Calculated properties

* Rh3CuAl4 (Pmmm), neutral Cu vacancy, 32-atom cell, from the pure elements: HSE06 (remark: doubtful: it includes the strain energy of another functional's geometry) formation energy 0.31 eV
* monoclinic As5GaIn7Sb3 (#6), neutral As-on-Sb antisite (AsSb) (site 2 of 3), 32-atom host supercell, chemical potentials taken from the elemental phases: SOGGA (remark: doubtful: it includes the strain energy of another functional's geometry) formation energy -0.19 eV
* La3Ni8Au (Cm), neutral La vacancy (next to 3 Au, 1 La and 12 Ni), 36-atom cell, from the pure elements: HSE06 (remark: doubtful: it includes the strain energy of another functional's geometry) formation energy 1.39 eV
* orthorhombic NbTa2W5 (#25), neutral W-on-Ta antisite (WTa) (12-fold site), 32-atom host supercell, chemical potentials taken from the elemental phases: SOGGA (remark: doubtful: it includes the strain energy of another functional's geometry) formation energy -0.08 eV